DFT results

Task: estimate the HSE06 ΔSCF on r2SCAN geometries result for a vacancy of O next to a vacancy of Y in cubic Y2O3 [Ia-3] (charge -1, on the Y site with 6 O at 2.25 to 2.33 Å, atom: Y with 6 O at 2.14 to 2.40 Å, 3.4 Å from the defect) (remark: such values missed their lab check, which had only other elements).
Answer: core-level Y 3d binding-energy shift (relative to the same site in the perfect crystal) -0.78 eV and core-level Y 3d binding-energy shift (relative to the mean over Y's sites in the perfect crystal) -0.70 eV